First-principles data

Task: estimate the r2SCAN+D3(BJ) result for Ga5Al3TeSe7 [P3m1] (-1.5% (0001) biaxial strain).
Answer: lowest ω_opt(Γ) (< 0 if imaginary) 12.12 cm^-1

Q: What does GGA-PBEsol give for AcHgO6I [P312] (+3% biaxial strain in the (0001) plane, other dimensions held)?
A: The lowest ω_opt(Γ) (< 0 if imaginary) is 41.44 cm^-1.